Calculated properties

Ga4InP4Sb(100) slab (Imm2, no. 44), 4.0 Å thick film by r2SCAN -> EA 3.75 eV
ordered Cs0.5K0.5C(010) slab (Pnma, no. 62), 14.6 Å thick film by LDA -> EA 1.09 eV
SnO2 (Fd-3m), (001) surface, 4.5 Å film by r2SCAN -> EA 4.82 eV [experiment: SnO2 (P42/mnm): electron affinity 5 eV]
Al4P3As (P3m1), (11-20) surface, 9.7 Å film by revTPSS -> EA 3.86 eV
Zn4MgSe4Te(010) slab (Imm2, no. 44), 8.2 Å thick film by r2SCAN -> EA 3.52 eV
Ga4In2Te5Se (Cm, no. 8), sheet, 2-layer by rVV10 (remark: doubtful) -> EA 4.18 eV
W2Ca3N6(101) slab (I4/mmm, no. 139), 3.8 Å thick film by HSE06 -> EA 2.04 eV
K2Cd3SnP4 (Cm), (010) surface, 8.6 Å film by BEEF-vdW -> EA 3.87 eV
SnAg2Sc2S6(010) slab (C2/m, no. 12), 11.2 Å thick film by HSEsol -> EA 4.15 eV
BiTl5Te4(100) slab (C2/m, no. 12), 9.6 Å thick film by HISS -> EA 3.11 eV
MgCa2O3(001) slab (Immm, no. 71), 14.6 Å thick film by HSEsol -> EA 0.92 eV
Al2Ga3InP6(100) slab (C2, no. 5), 5.9 Å thick film by BEEF-vdW -> EA 5.10 eV
Ga3In3STe5, neutral Te_S in a sheet, calculated in a cell of 60 atoms by PBEsol (remark: doubtful) -> EA 3.90 eV
GaIn2P2Sb(010) slab (Cm, no. 8), 8.4 Å thick film by PBEsol -> EA 3.94 eV
SnSe5 (C2/m, no. 12), sheet, 2-layer by r²SCAN+D3(BJ) -> EA 5.17 eV
ordered Mg0.75Zn0.25O(100) slab (P4/nmm, no. 129), 7.5 Å thick film by r²SCAN+rVV10 -> EA 2.98 eV
Co2P2O7 (C2/m), (110) surface, 5.0 Å film by r²SCAN+rVV10 -> EA 4.96 eV
CeH2P2O6, sheet by HSE06 -> EA 4.35 eV
fluorite-type RaF2(111) slab, 11.0 Å thick film by PBEsol -> EA 1.33 eV
CdSe(001) slab (P42/mnm, no. 136), 8.6 Å thick film by LDA -> EA 4.38 eV [experiment: CdSe (P63mc): electron affinity 4.95 eV (approximate value)]
TiSiO4(010) slab (P21/c, no. 14), 8.8 Å thick film by LAK -> EA 5.38 eV
Pb6S5Te(100) slab (C2/m, no. 12), 10.4 Å thick film by sX-LDA -> EA 3.46 eV
LuSeO3F(010) slab (P21/m, no. 11), 3.4 Å thick film by r²SCAN+D4 -> EA 2.34 eV
CuMgNaF6(11-20) slab (P312, no. 149), 10.3 Å thick film by HISS (remark: doubtful: the run may have ended in a false, metastable or unconverged electronic or spin state) -> EA 7.03 eV
ZnGePAs(010) slab (Cc, no. 9), 11.8 Å thick film by r2SCAN -> EA 4.56 eV
NbGaO4(010) slab (Pnc2, no. 30), 7.0 Å thick film by HSE06 -> EA 5.23 eV
InAl3P2Sb2 (R3m), (11-20) surface, 10.5 Å film by HSE06 -> EA 4.16 eV
ZnCu2SiSSe3(010) slab (Cm, no. 8), 11.5 Å thick film by r2SCAN -> EA 4.00 eV
Pt3Sn2SeS9 (Cm), sheet, 1 layer by r2SCAN (remark: doubtful) -> EA 4.87 eV
ordered Ba0.25Ca0.75Se(110) slab (P4/mmm, no. 123), 6.1 Å thick film by rev-vdW-DF2 -> EA 2.31 eV
SrO(10-11) slab (P63/mmc, no. 194), 11.9 Å thick film by rMS-RPBEl -> EA 1.98 eV [experiment: SrO (Fm-3m): electron affinity 1 eV]
TeSe2 (R-3m, no. 166), sheet, 5-layer by MGGAC -> EA 5.11 eV